Task: estimate the one-shot HSE06 on r2SCAN+rVV10 orbitals and geometries result for a free-standing (100) film of 8 cation layers cut from tetragonal (P42/nmc) Hf0.5Zr0.5O2 (indexed on a 3.6 × 3.6 × 5.2 Å cell, Hf and Zr in alternate planes, with 1 HCl taken up on each face per 37 Å² cell) (remark: not checked against measurements).
Answer: surface energy per unit area (mean of both faces, relative to the crystal and free HCl at 0 K) 0.43 J m⁻², total energy referenced to the bulk monoclinic (P21/c) crystal and isolated HCl molecules at T = 0 K 249.8 meV per cation and E(parent bulk) − E(monoclinic P21/c bulk) 125.5 meV per cation